Computed values

- IrCu₃Zn₄ (Pmma, #51): DFT (r2SCAN) average Bader volume of Ir 19.1 Å3, average Bader volume of Cu 12.3 Å3, average Bader volume of Zn 11.6 Å3
- NaLiTb2Se4 (Imma): DFT (r2SCAN) NN Tb–Se separation 2.86 Å, NN Li–Se separation 2.93 Å, NN Na–Se separation 2.95 Å
- Co₂CrIn (Fm3̄m, #225): DFT (r2SCAN) largest sphere-integrated spin magnetic moment 2.72 μB
- ScInO₃ (R3̄, #148): DFT (r2SCAN) electron density-of-states effective mass 0.47 mₑ, effective DOS N_c (T = 300 K) 8e+18 cm⁻³, ΔE to next CB 1.70 eV, hole effective mass m_p* 2.5 mₑ, m*_DOS,h 10 mₑ, 300 K effective density of valence-band states N_V 7.9e+20 cm⁻³
- MnCrWO₆ (P1̄, #2): r2SCAN+U shifted to the HSE06 gap principal refractive index at 589 nm (axis inclined 43° to c) 2.44, refractive index at 589 nm in a direction 11° from the b axis 2.80, principal refractive index at 589 nm (axis inclined 48° to c) 2.93
- BaMnFeF7 (C2/c): r2SCAN+U elastic stiffness C46 -7.2 GPa
- SrPaCl₆ (C2/m, #12): r2SCAN+rVV10 convex hull distance ΔE_hull 57 meV/atom, E_coh 4.56 eV per atom, crystallographic density D_x 3.51 g/cm3, formation energy E_f calculated with spin–orbit coupling (SOC) -2.476 eV per atom
- Y₂ZrIr₄Ga₃ (P4̄m2, #115): DFT (r2SCAN) real part of the dielectric function at 633 nm 4.3, imaginary permittivity ε″ at 633 nm 16
- Ba2Au6Si3 (P-62m): DFT (r2SCAN) calculated band gap in the presence of spin-orbit coupling 0.00 eV
- CaPd2Al (R-3m): DFT (r2SCAN) Pd quadrupolar coupling magnitude 116 MHz, Pd NQR frequency ν_NQR (highest line) 34.8 MHz, main component V_zz of the EFG tensor at Al 3.71 ×10²¹ V/m², asymmetry parameter of the electric field gradient at Al 0.00, Al quadrupolar coupling magnitude 13.1 MHz, Al NQR frequency ν_NQR (highest line) 3.94 MHz
- PbTeO₄ (C2/c, #15): r2SCAN with spin–orbit coupling spin splitting ΔE_VB 0.00 meV, spin-splitting parameter α of the valence band 0.00 eV Å, SOC-induced conduction-band spin splitting 0.00 meV, k-linear conduction-band spin-splitting coefficient 0.00 eV Å
- half-Heusler MgCuBi: DFT (r2SCAN) 3d-projected local density of states at the Fermi level per eV per copper atom 0.054, 6s-projected local density of states at the Fermi level per eV per bismuth atom 0.015, 6p-projected local density of states at the Fermi level per eV per bismuth atom 0.19
- Ba4SrCa3 (Pmn21): DFT (r2SCAN) average Ba Bader charge 0.42 e, average Sr Bader charge 0.10 e, average Ca Bader charge -0.60 e
- Zr₂RuPdSb₂ (I4̄2d, #122): DFT (r2SCAN) cell volume per atom 21.1 A^3/atom
- Rb3YSc2Te6 (C2/m): r2SCAN+rVV10 electron density-of-states effective mass 1.7 mₑ, effective DOS N_c (T = 300 K) 5.6e+19 cm⁻³, ΔE to next CB 0.14 eV, hole effective mass m_p* 0.48 mₑ, m*_DOS,h 0.97 mₑ, 300 K effective density of valence-band states N_V 2.4e+19 cm⁻³
- InCrS₃ (Cmc2₁, #36): r2SCAN+rVV10 pressure derivative of the band gap -52.5 meV/GPa, calculated dE_g/d ln V 2.05 eV, calculated dE_g^dir/d ln V 1.60 eV, d ln M/d ln V 0.20, modulus of hydrostatic compression 39.0 GPa